Simulation summary

We ran optB88-vdW on a neutral zirconium monovacancy (next to 3 Mg and 9 Zr) in Mg3Zr4 (space group P6_3/m, no. 176) (28-atom cell, Zr-rich growth conditions) (remark: doubtful: it includes the strain energy of another functional's geometry) and found that its energy of formation is 2.33 eV.
When a neutral copper monovacancy in Al2CuPd (space group P4/mmm, no. 123) (supercell size: 32 atoms, reference: pure elements) is calculated with AM05 (remark: doubtful: it includes the strain energy of another functional's geometry), the energy of formation is 0.75 eV.
We ran LDA on a neutral arsenic monovacancy (8-fold site) in As3Ba2Cd2 (space group C2/m, no. 12) (supercell size: 42 atoms, reference: pure elements) (remark: doubtful: it includes the strain energy of another functional's geometry) and found that its energy of formation is 1.71 eV.
We ran PET-OMAD-S (machine-learned potential) on a neutral carbon interstitial in Al12Ru (space group Im-3, no. 204) (26-atom cell, Al-rich growth conditions) and found that its energy of formation is 1.24 eV.
When a neutral N interstitial in HfCrAl4 (space group Pmma) (24-atom cell, from the pure elements) is calculated with r2SCAN+rVV10, the energy of formation is -1.30 eV.
We ran rev-vdW-DF2 on a neutral Bi-on-Mg antisite in MgBi2 (space group C2/m) (36-atom cell, Bi-rich) (remark: doubtful: it includes the strain energy of another functional's geometry) and found that its energy of formation is 0.81 eV.
When a neutral indium-on-niobium antisite in InMn4Nb (space group F-43m, no. 216) (supercell size: 24 atoms, reference: pure elements) is calculated with HSE06 (remark: doubtful: it includes the strain energy of another functional's geometry), the energy of formation is 0.78 eV.
We ran HSE06 on a neutral Al-on-Sc antisite (site 1 of 2) in Sc3In2AlN6 (space group P-3m1) (36-atom cell, from the pure elements) (remark: doubtful: it includes the strain energy of another functional's geometry) and found that its energy of formation is 2.23 eV.
When a neutral manganese monovacancy in Ir2MnV (space group P4/mmm, no. 123) (supercell size: 32 atoms, reference: pure elements) is calculated with PBEsol, the energy of formation is 2.80 eV.
When a neutral niobium monovacancy in B2Fe2NbTa (space group Amm2, no. 38) (supercell size: 30 atoms, reference: pure elements) is calculated with PBEsol, the energy of formation is 4.92 eV.
We ran MACE-MPA-0 (machine-learned potential) on a neutral Ti-on-Hf antisite in HfTi3N4 (space group I4/mmm) (32-atom cell, from the pure elements) and found that its energy of formation is 0.08 eV.
When a neutral rhodium monovacancy (12-fold site) in As3Rh6SiSr (space group P-6m2, no. 187) (supercell size: 33 atoms, reference: pure elements) is calculated with HSE06 (remark: doubtful: it includes the strain energy of another functional's geometry), the energy of formation is 1.92 eV.
When a neutral native yttrium interstitial in CuGaMg3Y3Zn (space group P3, no. 143) (supercell size: 27 atoms, reference: pure elements) is calculated with r2SCAN+D3(BJ)-ATM, the energy of formation is 3.27 eV.
When a neutral tantalum monovacancy (3-fold site) in ordered Ta0.5Nb0.5C (space group P31m, no. 157) (supercell size: 36 atoms, reference: pure elements) is calculated with PBEsol, the energy of formation is 2.86 eV.
When a neutral zinc-on-tellurium antisite in CdSe3TeZn3 (space group R3m, no. 160) (supercell size: 32 atoms, reference: pure elements) is calculated with HSE06 (remark: doubtful: it includes the strain energy of another functional's geometry), the energy of formation is 4.01 eV.
When a neutral silicon monovacancy (next to 2 Hf, 9 Si and 3 Ti) in Hf2NbSi8Ti (space group C222, no. 21) (supercell size: 36 atoms, reference: pure elements) is calculated with r2SCAN+SOC (remark: doubtful: it includes the strain energy of another functional's geometry), the energy of formation is 2.11 eV.